DFT results

| compound | symmetry | case | functional | calculated Eg [eV] |
|---|---|---|---|---|
| Pt₄HfSe₉Te | P3m1, No. 156 | (0001)-plane biaxial strain: +1.6% | rMS-RPBEl | 0.00 |
| AlMoC | P4/nmm, No. 129 | - | AM05 | 0.00 |